Simulation summary

Co2NiGa [P4/mmm] | DFT-r2SCAN | density: 8.94 g/cm³ | energy above competing phases: 89 meV/atom | cohesive energy: 4.35 eV/atom | states at Fermi level: 0.87 per eV per atom
monoclinic Co3Te2Se2 [No. 12] | r2SCAN+rVV10 | volume: 18.1 Å³ per atom